Simulation summary

monoclinic ordered PbTe0.5S0.5 (Cm, no. 8) by DFT (LDA) → heat of formation -0.4 eV atom⁻¹
orthorhombic Ta3Ti (Cmmm, no. 65) by PET-MAD-S 1.6 (machine-learned potential) → heat of formation 0.0 eV atom⁻¹
rock-salt molybdenum mononitride by PET-OMAD-S (machine-learned potential) → heat of formation -0.2 eV atom⁻¹; vs lab value: MoN (phase not stated): formation enthalpy = -17 kcal/mol
orthorhombic SRO (Imma, no. 74) by DFT-r2SCAN (remark: doubtful: it includes the strain energy of another functional's geometry) → heat of formation -2.1 eV atom⁻¹
orthorhombic PbSi3CGe3 (Pmm2, no. 25) by PW91 (remark: doubtful: it includes the strain energy of another functional's geometry) → heat of formation 0.3 eV atom⁻¹
monoclinic LuIn3O6 (Cm, no. 8) by DFT-PBE → heat of formation -2.0 eV atom⁻¹
rhombohedral MoSTe (R3m, no. 160) by r2SCAN+D3(BJ) → heat of formation -0.6 eV atom⁻¹
trigonal HgCd2Te3 (P3m1, no. 156) by PET-OMat-S (machine-learned potential) → heat of formation -0.4 eV atom⁻¹